Computed values

When ordered Ti2Mo0.5W0.5C2 (space group Pm) (+1.5% biaxial strain parallel to (001), zero out-of-plane strain) is calculated with PET-MAD-S 1.6 (machine-learned potential), the E(ε) − E(0) is 8.204 meV/atom and the ⟨σ_∥⟩ (tension positive) is 7.159 GPa.
We ran LDA on LaYPd2Ga2 (space group P-3m1) and found that its calculated VBM–CBM gap is 0.00 eV.
We ran PBEsol on Sr6ZrO8 (space group Fm-3m) and found that its conduction-band effective mass is 0.65 m_0.
When La2AlSi2 (space group Immm) is calculated with PBEsol, the bulk modulus B is 76 GPa.
We ran PET-MAD-S 1.6 (machine-learned potential) on SrZnF5 (space group C2/c) and found that its cell volume per atom is 15.7 Å3/atom.
We ran LDA (VWN) on YNi2Al3 (space group P6/mmm) (in the YPd2Al3 lattice) and found that its calculated VBM–CBM gap is 0.00 eV.
When Ta2AuAl (space group P4/mmm) is calculated with PET-OMat-S (machine-learned potential), the cell volume per atom is 17.1 Å3/atom.
We ran r2SCAN+SOC on HfMnAu4 (space group P4/mmm) (under 16 GPa pressure) and found that its near-Fermi-level density of states (DOS, window half-width ≈ 0.2 eV) is 0.330 states/eV per atom, its maximum site-projected spin moment is 4.084 Bohr magnetons and its max. abs. orbital moment on a single atom is 0.010 Bohr magnetons.
We ran HISS on HfCu4Al3 (space group P4/mmm) (in the HfIr4Al3 lattice) and found that its calculated VBM–CBM gap is 0.00 eV.
When Ge3Se (space group Cmcm) is calculated with r2SCAN (remark: without LO-TO splitting), the highest optical phonon frequency at Γ is 152 1/cm.
When Ta2MoNi (space group P4/mmm) is calculated with MACE-MPA-0 (machine-learned potential) (remark: without LO-TO splitting), the highest optical phonon frequency at Γ is 200 1/cm.
We ran HSE06 on AlBP2 (space group R3m) (under 4 GPa pressure) and found that its calculated E_g (direct) is 2.533 eV.
When NaSnAs (space group P63mc) is calculated with r2SCAN+D3(BJ), the heat of formation is -0.43 eV per atom.
When Pb3SSeTe (space group I4mm) is calculated with r2SCAN+SOC, the calculated VBM–CBM gap is 0.39 eV.
When AgHgInSe3 (space group Cm) is calculated with r2SCAN, the mass per unit volume is 6.385 g/cm3, the average nearest-neighbour interatomic distance is 2.608 Å, the a is 14.32 Å, the unit-cell parameter b is 4.294 Å, the lattice parameter c is 6.182 Å and the β (conventional cell) is 115.4 °.
When Ti5MoC3N3 (space group P3m1) is calculated with optB88-vdW (remark: doubtful: it includes the strain energy of another functional's geometry), the heat of formation is -1.33 eV per atom.